Simulation summary

compound & space group & system & theory & remark & result \\
\hline
ordered Hf0.5Zr0.5O2 & No. 7 & hafnium-site tantalum (Ta_{Hf}), polar orthorhombic phase, Hf and Zr in alternate (001) planes, charge -2, spin 1/2, about C1 symmetry, nucleus: O with 1 Ta at 2.06 Å, 1 Hf at 2.13 Å and 1 Zr at 2.15 Å, 2.06 Å from the atom with the most spin & PBEsol on HSE06 geometries & this charge is never the stable one & ¹⁷O isotropic hyperfine coupling constant 1.30 MHz; ¹⁷O dipolar hyperfine coupling T (A∥ = a_iso + 2T) -3.40 MHz; quadrupolar coupling constant χ of oxygen-17 2.04 MHz; net spin within the atom's Voronoi cell 0.040 electrons \\
beta-Ga2O3 & - & complex of gallium-site magnesium and gallium-site aluminum (Mg_{Ga}–Al_{Ga}), charge +1, spin 1, on the Ga site with 6 O at a mean 2.00 Å and the Ga site with 6 O at a mean 2.00 Å, about C1 symmetry, nucleus: O with 1 Ga at 1.93 Å, 1 Al at 2.00 Å and 1 Mg at 2.16 Å, 3.23 Å from the atom with the most spin & r2SCAN on HSE06 geometries & in a test radical the isotropic part was over 25% off the all-electron value & ¹⁷O isotropic hyperfine coupling constant -45.3 MHz; ¹⁷O dipolar hyperfine coupling T (A∥ = a_iso + 2T) -54.7 MHz \\
monoclinic HfO2 & - & complex of hafnium-site zirconium and oxygen-site nitrogen (Zr_{Hf}–N_{O}), charge 0, spin 1/2, on the O site with 3 Hf at a mean 2.08 Å, about C1 symmetry, nucleus: O with 3 Hf at 2.05 to 2.13 Å, 2.79 Å from the atom with the most spin & DD-PBE0 on HSE06 geometries & this charge is never the stable one & ¹⁷O isotropic hyperfine coupling constant -6.80 MHz; ¹⁷O dipolar hyperfine coupling T (A∥ = a_iso + 2T) -4.69 MHz; net spin within the atom's Voronoi cell 0.028 electrons \\
wurtzite ZnO & - & zinc-site rhenium (Re_{Zn}), charge +3, spin 1, about C3v symmetry, nucleus: O with 1 Re at 1.86 Å and 3 Zn at 2.12 to 2.23 Å, 1.86 Å from the atom with the most spin, mean of 3 alike & PBEsol on HSE06 geometries & - & ¹⁷O isotropic hyperfine coupling constant -1.53 MHz; ¹⁷O dipolar hyperfine coupling T (A∥ = a_iso + 2T) -7.54 MHz; quadrupolar coupling constant χ of oxygen-17 3.60 MHz; net spin within the atom's Voronoi cell 0.101 electrons \\